cubic FeCoNiAl (F-43m, No. 216), neutral nickel on the aluminum site, 32-atom cell by DFT (PBEsol) (remark: doubtful) => cell spin magnetic moment 36.11 Bohr magnetons
β-strontium cyanamide (R-3m, No. 166), germanium-for-nitrogen substitution, 1 in 16 by WC => cell spin magnetic moment 1 Bohr magnetons, largest on-site spin moment 0.509 Bohr magnetons